{"formula": "HfSi3O8", "sg": "C2", "case": "neutral Si interstitial, 24-atom cell", "xc": "HSE06@PBE", "theoretical energy gap between occupied and unoccupied states [eV]": 3.330}
{"formula": "HfNbS4", "case": "neutral Nb antisite on the Hf site in a sheet, under +1% of biaxial strain in its plane, 36-atom cell", "xc": "DFT-LDA", "work function φ [eV]": 5.74}
{"formula": "monoclinic ordered Ta0.5Nb0.5WS0.5Se3.5", "sg": "Pm, #6", "xc": "PET-OMat-S (machine-learned potential)", "remark": "doubtful: it includes the strain energy of another functional's geometry", "ΔHf [eV/atom]": -0.69}
{"formula": "cubic BeLa3PS4", "sg": "P-43m, #215", "case": "Ag substituting for Be, 1 in 4", "xc": "GGA-PBEsol", "theoretical largest energy gap near the Fermi level [eV]": 1.047, "theoretical energy gap between occupied and unoccupied states [eV]": 0.000}
{"formula": "orthorhombic ordered Ga0.5Al0.5Sb0.5As0.5", "sg": "I2_12_12_1, #24", "xc": "WC", "remark": "doubtful: it includes the strain energy of another functional's geometry", "excess enthalpy over a mechanical mixture of P-4m2 GaAlSb2 and P-4m2 GaAlAs2 [meV/atom]": 14.37}
{"formula": "monoclinic Cs4Bi2AsCl3", "sg": "Cm, #8", "xc": "r²SCAN", "ΔHf [eV/atom]": -1.21}
{"formula": "monoclinic ordered Sn0.2Ge0.7Si0.1", "sg": "Cm, #8", "case": "neutral Li at an interstitial site, 30-atom cell, from the pure elements", "xc": "PET-OMat-S (machine-learned potential)", "ΔEf [eV]": -0.26}
{"formula": "Ta2PdSe6", "sg": "C2/m", "case": "sheet, 2 layers", "xc": "PBE+D3(BJ)", "cleavage energy Ecl [J m-2]": 0.55}
{"formula": "monoclinic Au2Ag5PdIn2", "sg": "Pm, #6", "xc": "SevenNet-l3i5 (machine-learned potential)", "bulk modulus K [GPa]": 84}
{"formula": "B6PN5", "case": "two-dimensional structure", "xc": "GGA-PBEsol", "VBM depth below vacuum [eV]": 5.34}
{"formula": "In4GaSb5", "sg": "R3m", "xc": "SevenNet-l3i5 (machine-learned potential)", "shear modulus (VRH average) [GPa]": 12.98, "modulus of elasticity (Hill average) [GPa]": 34.76, "elastic stiffness c11 [GPa]": 56.36, "elastic stiffness c12 [GPa]": 28.47, "elastic stiffness c13 [GPa]": 24.83, "elastic stiffness c33 [GPa]": 55.44}
{"formula": "cubic calcium hydride fluoride (110)", "sg": "F-43m, #216", "case": "9.5 Å film", "xc": "PBE+D3(BJ)", "VBM depth below vacuum [eV]": 4.88}
{"formula": "TaNbC", "case": "slab cut parallel to the (11-20) plane, about 9 Å thick", "xc": "GGA-PBEsol", "a-axis length [angstrom]": 4.937, "b-axis lattice constant [angstrom]": 5.374, "average nearest-neighbor distance ⟨dNN⟩ [angstrom]": 2.122, "z_max − z_min of the atomic positions [angstrom]": 7.612}
{"formula": "trigonal zirconium mononitride", "sg": "P-3m1, #164", "case": "S substituting for N, 1 in 18", "xc": "MACE-MPA-0 (machine-learned potential)", "substitution energy E_sub [eV]": 1.13}
{"formula": "BaSrHfZrO6", "sg": "I-4", "case": "Nb substituting for Zr, 1 in 4", "xc": "GGA-PBE", "remark": "doubtful: the moment doesn't fit the electron count, so bands are partly filled on this k-mesh", "net spin magnetization integrated over the cell [μB]": 0.629, "highest spin moment of any atom [μB]": 0.344}
{"formula": "Fe4Ni", "sg": "I4/mmm", "case": "(001) surface, 14.2 Å film", "xc": "GGA-PBE", "average nearest-neighbor distance ⟨dNN⟩ [angstrom]": 2.443, "z_max − z_min of the slab's atomic positions [angstrom]": 12.64, "closest atom–atom distance [angstrom]": 2.413}